DFT results

Within r2SCAN+rVV10, the reaction Ni* + 2 Htfac(g) → Ni vacancy holding 2 H + Ni(tfac)2(g) (tfac = trifluoroacetylacetonate) at a top Ni atom (originally bonded to 5 O) on NiO (100) surface, no adsorbates (1.38 nm² slab cell) (remark: this method missed its lab check on which materials etch; another spin state is close in energy) is found to have an energy change of the overall reaction per etched atom of -0.09 eV. Within r2SCAN+rVV10, the reaction Zr* + 4 F* + 4 H2O(g) → Zr vacancy + Zr(OH)4(g) + 4 HF(g) at a top Zr atom (originally bonded to 6 F) on beta-ZrF4 (100) (1.54 nm² slab cell) (remark: this method missed its lab check on which materials etch) is found to have an energy change of the overall reaction per etched atom of 5.84 eV. The reaction Sc* + 3 F* + 2 CO(g) → Sc vacancy + ScF3(CO)2(g) at a top Sc atom (originally bonded to 6 F) on ScF3(100) surface at a six-coordinate site (1.62 nm² slab cell) was studied in HSE06-D3(BJ)//r2SCAN+rVV10 (remark: not checked against measurements; includes a rearrangement of the surface; the vacancy's form may be peculiar to r2SCAN+rVV10), where its energy change of the overall reaction per etched atom equals 4.03 eV. Within ωB97M-V//r2SCAN+rVV10, the reaction Zr* + 4 F* + 2 SiH4(g) → Zr vacancy + ZrH2F2(g) + 2 SiH3F(g) at a top Zr atom (originally bonded to 6 F; already out on the surface, 6.4 Å from its lattice site) on surface-fluorinated monoclinic ZrO2(-111) (F coverage: 18.0 atoms/nm²) (after surface restructuring, in a cell of 1.33 nm²) (remark: r2SCAN+rVV10 missed its lab check on which materials etch; the surface has many rebuilt forms, and lower ones may exist; the surface is metastable, as it has a lower form) is found to have an energy change of the overall reaction per etched atom of 4.69 eV. The reaction Ti* + 4 F* + 3 HI(g) → Ti vacancy + TiFI3(g) + 3 HF(g) at a top Ti atom (originally bonded to 4 O and 2 F) on fluorinated anatase TiO2(101) (10.3 F nm⁻²) (1.16 nm² slab cell) was studied in rev-vdW-DF2//r2SCAN+rVV10 (remark: r2SCAN+rVV10 missed its lab check on which materials etch), where its energy change of the overall reaction per etched atom equals 3.82 eV. Within HSE06-D3(BJ)//r2SCAN+rVV10, the reaction Y* + 3 F* + SiBr4(g) → Y vacancy + YF2Br(g) + SiFBr3(g) at a top Y atom (originally bonded to 8 F) on (010) YF3 (1.66 nm² slab cell) (remark: r2SCAN+rVV10 missed its lab check on which materials etch) is found to have an energy change of the overall reaction per etched atom of 5.44 eV. Within HSE06-D3(BJ)//r2SCAN+rVV10, the reaction Al* + 3 F* + 3 C2H6(g) → Al vacancy + Al(C2H5)3(g) + 3 HF(g) at a top Al atom (originally bonded to 6 F) on sixfold-coordinated site on the α-AlF3 (01-12) surface (1.92 nm² slab cell) (remark: r2SCAN+rVV10 missed its lab check on which materials etch) is found to have an energy change of the overall reaction per etched atom of 11.17 eV. Within rev-vdW-DF2//r2SCAN+rVV10, the reaction Li* + F* + en(g) → Li vacancy + LiF(en)(g) (en = ethylenediamine) at a top Li atom (originally bonded to 5 F) on LiF(100) (1.18 nm² cell) (remark: not checked against measurements) is found to have an energy change of the overall reaction per etched atom of 2.50 eV. Within RPBE//r2SCAN+rVV10, the etch reaction ZnCl2(s) + 2 H2O(g) → Zn(OH)2(g) + 2 HCl(g) of periodic bulk crystal of ZnCl2 (space group Pna21) (remark: only r2SCAN+rVV10 has a lab check's verdict) is found to have an energy change of the overall reaction per etched atom of 2.29 eV. Within ωB97M-V//r2SCAN+rVV10, the reaction Ca* + 2 F* + C2H6(g) → Ca vacancy + CaF(C2H5)(g) + HF(g) at a top Ca atom (originally bonded to 7 F) on CaF2(111) (1.52 nm² cell) (remark: r2SCAN+rVV10 missed its lab check on which materials etch) is found to have an energy change of the overall reaction per etched atom of 9.52 eV. Within RPBE//r2SCAN+rVV10, the reaction Ga* + 3 F* + 2 Si(CH3)3(OCH3)(g) → Ga vacancy + GaF(OCH3)2(g) + 2 SiF(CH3)3(g) at a top Ga atom (originally bonded to 6 F) on GaF3(01-12) surface at a six-coordinate site (2.01 nm² slab cell) (remark: r2SCAN+rVV10 missed its lab check on which materials etch) is found to have an energy change of the overall reaction per etched atom of 1.40 eV. Within RPBE//r2SCAN+rVV10, the reaction Sr* + 2 F* + 2 pyridine(g) → Sr vacancy + SrF2(py)2(g) (py = pyridine) at a top Sr atom (originally bonded to 7 F) on (111) SrF2 (1.29 nm² slab cell) (remark: not checked against measurements) is found to have an energy change of the overall reaction per etched atom of 3.70 eV. Within HSE06-D3(BJ)//r2SCAN+rVV10, the etch reaction LaF3(s) + 3 CF3COOH(g) → La(CF3COO)3(g) + 3 HF(g) of periodic bulk crystal of LaF3 (space group P-3c1) (remark: only r2SCAN+rVV10 has a lab check's verdict) is found to have an energy change of the overall reaction per etched atom of 3.97 eV. The etch reaction PbF2(s) + 2 C2H6(g) → Pb(C2H5)2(g) + 2 HF(g) of periodic bulk crystal of PbF2 (space group Fm-3m) was studied in RPBE//r2SCAN+rVV10 (remark: only r2SCAN+rVV10 has a lab check's verdict), where its energy change of the overall reaction per etched atom equals 4.70 eV. The etch reaction NiF2(s) + 2 HCOOH(g) → Ni(HCOO)2(g) + 2 HF(g) of periodic bulk crystal of NiF2 (space group P42/mnm) was studied in r2SCAN+rVV10 (remark: another spin state is close in energy), where its energy change of the overall reaction per etched atom equals 2.73 eV. The reaction Cu* + 2 Cl* + 2 H2O(g) → Cu vacancy + Cu(OH)2(g) + 2 HCl(g) at a top Cu atom (originally bonded to 4 Cl) on CuCl2(001) (1.67 nm² cell) was studied in rev-vdW-DF2//r2SCAN+rVV10 (remark: r2SCAN+rVV10 missed its lab check on which materials etch; a lower magnetic state may exist; a structure isn't fully relaxed; its electronic state is in doubt), where its energy change of the overall reaction per etched atom equals 4.24 eV. The reaction Zr* + 4 F* + Hacnac(g) → ZrF3(acnac)(g) + HF(g) (acnac = 4-iminopent-2-en-2-olate) at the added Zr atom (originally bonded to 6 F) on β-ZrF4(100) with one additional formula unit of ZrF4 (1.54 nm² slab cell) was studied in HSE06-D3(BJ)//r2SCAN+rVV10 (remark: r2SCAN+rVV10 missed its lab check on which materials etch), where its energy change of the overall reaction per etched atom equals 1.46 eV. The reaction In* + 3 F* + Hacnac(g) → In vacancy + InF2(acnac)(g) + HF(g) (acnac = 4-iminopent-2-en-2-olate) at a top In atom (originally bonded to 6 F) on (01-12) InF3 (1.17 nm² slab cell) was studied in HSE06-D3(BJ)//r2SCAN+rVV10 (remark: r2SCAN+rVV10 missed its lab check on which materials etch), where its energy change of the overall reaction per etched atom equals 3.88 eV. Within ωB97M-V//r2SCAN+rVV10, the reaction Sn* + 4 F* + 2 HCOOH(g) → Sn vacancy + SnF2(HCOO)2(g) + 2 HF(g) at a top Sn atom (originally bonded to 6 F) on (001) SnF4 (1.65 nm² slab cell) (remark: r2SCAN+rVV10 missed its lab check on which materials etch) is found to have an energy change of the overall reaction per etched atom of 3.81 eV. The etch reaction MgO(s) + 2 HCl(g) + THF(g) → MgCl2(THF)(g) + H2O(g) of periodic bulk crystal of MgO (space group Fm-3m) was studied in ωB97M-V//r2SCAN+rVV10 (remark: only r2SCAN+rVV10 has a lab check's verdict), where its energy change of the overall reaction per etched atom equals 0.13 eV. The reaction La* + 3 Cl* + 3 Hdmae(g) → La vacancy + La(dmae)3(g) + 3 HCl(g) (dmae = 2-dimethylaminoethoxide) at a top La atom (originally bonded to 8 Cl) on (10-10) LaCl3 (1.96 nm² slab cell) was studied in RPBE//r2SCAN+rVV10 (remark: r2SCAN+rVV10 missed its lab check on which materials etch), where its energy change of the overall reaction per etched atom equals 3.53 eV. Within r2SCAN+rVV10, the etch reaction BaF2(s) + HCOOH(g) → BaF(HCOO)(g) + HF(g) of periodic bulk crystal of BaF2 (space group Fm-3m) is found to have an energy change of the overall reaction per etched atom of 3.78 eV. Within RPBE//r2SCAN+rVV10, the reaction Al* + 3 F* + 2 Hdmae(g) → Al vacancy + AlF(dmae)2(g) + 2 HF(g) (dmae = 2-dimethylaminoethoxide) at a top Al atom (originally bonded to 3 F and 3 O) on fluorinated α-phase Al2O3(0001) with 10.2 F per square nanometre (after surface restructuring, in a cell of 1.37 nm²) (remark: r2SCAN+rVV10 missed its lab check on which materials etch; the surface has many rebuilt forms, and lower ones may exist) is found to have an energy change of the overall reaction per etched atom of 2.62 eV. The etch reaction CuCl(s) + TMEDA(g) → CuCl(TMEDA)(g) (TMEDA = tetramethylethylenediamine) of periodic bulk crystal of CuCl (space group F-43m) was studied in rev-vdW-DF2//r2SCAN+rVV10 (remark: only r2SCAN+rVV10 has a lab check's verdict), where its energy change of the overall reaction per etched atom equals 0.13 eV.